Simulation summary

At the PBE0-D3(BJ)//ωB97X-D3(BJ) level, the gas-phase dissociative ionization e⁻ + GaCl2(iPr-amd) → GaCl2 + iPr-amd⁺ (rearranged) + 2 e⁻ (iPr-amd: N,N'-diisopropylacetamidinato) (remark: not checked against measurements) shows a reaction threshold energy from thermochemistry at 0 K of 9.75 eV.
At the DFT-r2SCAN level, an O atom (bonded to 1 In, 1 Ga and 1 Zn; 3.41 Å from the defect) at interstitial H (charge -1; as a hydroxyl; nearest metals Ga at 2.3 Å, Zn at 2.6 Å, In at 2.7 Å, Ga at 2.7 Å and Ga at 3.0 Å) in In-Ga-Zn oxide (amorphous, 3:2:1 metal atomic ratio) (remark: not checked against measurements; a learned potential made the glass; it may ionize in a larger cell; metals trap two of the electrons, and in HSE06 such forms are almost never as stable as charge +1; without the cell's charged background, about 0.2 eV higher per unit of positive charge; with the core hole its sign may differ) shows an initial-state O 1s binding energy relative to the average for oxygen in the defect-free film of -0.24 eV and an initial-state O 1s core-level binding energy shift relative to the same atom in the defect-free structure of -0.64 eV.
According to DFT-HSE06, Au on Ga's site in CuAu-I ordered InGaAs2 in P-4m2 (net spin 0 μB at charge 0 and 1 μB at charge -1) (remark: the spin is unsure; such values missed their lab check) has a reorganization energy in charge state 0, from the optimized geometry of charge state -1 of 0.08 eV, a Huang–Rhys factor S for relaxation in charge state 0 from the geometry of charge state -1 of 6.2, an effective harmonic phonon energy of the q = 0 potential energy curve in the 0/-1 configuration coordinate diagram of 11 meV, a reorganization energy in charge state -1, from the optimized geometry of charge state 0 of 0.09 eV, a Huang–Rhys factor S for relaxation in charge state -1 from the geometry of charge state 0 of 6.6 and an effective harmonic phonon energy of the q = -1 potential energy curve in the 0/-1 configuration coordinate diagram of 11 meV.
According to PBEsol on HSE06 geometries, substitutional cadmium on the germanium site (Cd_Ge) in argutite (GeO2) (charge -1, spin 1/2, about D2h symmetry, nucleus: O with 2 Ge at 1.79 Å and 1 Cd at 2.11 Å, 2.11 Å from the atom with the most spin, mean of 2 alike) has an isotropic ¹⁷O HFCC of 4.46 MHz, a ¹⁷O anisotropic hfi parameter (A∥ − a)/2 of 0.02 MHz and a net unpaired spin inside the atomic Voronoi polyhedron of -0.003 electrons.
At the RPBE level, diffusion of the interstitial O along the coincidence interface of Al3Sc(111) with N-terminated TiN(111) (matched at 1:4 surface cells, rotated by 0°, TiN strained by -3.4% and -3.4%) (remark: the same calculation in r2SCAN missed its lab check; an idealized interface) shows a segregation energy referenced to the identical defect in bulk Al3Sc (negative values favor segregation) of -0.88 eV.
At the rev-vdW-DF2 level, the Cl-transfer step from adsorbed CH3Cl to the Rh(100) surface, CH3Cl* → CH3* + Cl* (remark: this method missed its lab check) shows an ETS − EIS, with the adsorbed reactant as initial state of 0.65 eV and an energy of the activated complex relative to the reactant in the gas phase of 0.00 eV.
According to RPBE//rev-vdW-DF2, the reaction Ir(MeCp)(chd)* → Ir(chd)* + (MeCp)* on Ir(111) precovered with 5.6 CO per nm² (1.61 nm² cell, chd: 1,3-cyclohexadiene) (remark: this method puts whole depositions too far uphill; includes a transfer of charge that depends on the cell, and is probably overstated) has a reaction energy for separately adsorbed reactants and products of -1.09 eV.
At the B3LYP-D4/C-PCM level, the second intermediate in the aqueous cleavage of the Si-Si bond of Si(OH)3-Si(SiH3)2GeH3 (a cluster model of SiGe) by F⁻ (3 further explicit waters, etchant at 1 mol/L, associative path; at this point: with the bond broken and a new group on the center) shows a d(Si–Si) for the bond to the leaving group of 4.074 Å, a length of the new Si-F bond of 1.614 Å and an entering group–reaction centre–leaving group bond angle of 152 degrees.